When TaMg3N3 [#63] (+1% (100) biaxial strain) is calculated with optB88-vdW (remark: doubtful: the gap is so narrow that the bands may be crossed or inverted), the calculated direct gap Eg,dir is 0.104 eV.
When GaAlCu2S4 [#82] is calculated with r2SCAN+D4, the ε∞ (isotropic average) is 6.651 and the orientationally averaged refractive index in the long-wavelength limit is 2.579.
When AlLa2 [P4/mmm] is calculated with r2SCAN, the ρλ along the c-axis is 23.79 10⁻¹⁶ Ω m².
When NiScLiSi [#216] is calculated with HSE06, the calculated band-gap energy is 1.0 eV.